DFT results

crystal  symmetry  functional  result  lab value
CuScSi  Cmcm  r2SCAN meta-GGA  energy of formation -0.47 eV per atom  -
PtGeTe  Pca2₁  HSE06 hybrid DFT  calculated least direct gap 0.81 eV  -
LiAsSeS  Cc  r2SCAN meta-GGA  energy of formation -0.68 eV per atom  -
gamma-GaSe  -  r2SCAN+rVV10  calculated Kane energy of the transition across the least direct gap 2.92 eV  -
InCuTi₄C₂  P6̄m2  DFT (PBEsol)  volume 13.6 Å³ per atom  -
InIrLu  P6̄2m  r2SCAN+rVV10  spin polarisation of the current, negative for the minority spin 0.0 %; root-mean-square Fermi velocity 3.91 10⁵ m/s; lowest plasma frequency of any direction 2.69 eV; resistivity times mean free path 19.2 10⁻¹⁶ Ω m²; resistivity times mean free path, along the best axis 12.2 10⁻¹⁶ Ω m²; resistivity times mean free path, along the worst axis 26.9 10⁻¹⁶ Ω m²  -
marcasite-type OsSb₂  -  r2SCAN meta-GGA  density 11.07 g/cm³; energy above competing phases -61 meV/atom; cohesive energy 4.46 eV/atom  density 11.45 g/cm³ (loellingite)
SrTlPS₄  Pnma  r2SCAN meta-GGA  electronic permittivity by r2SCAN 5.08  -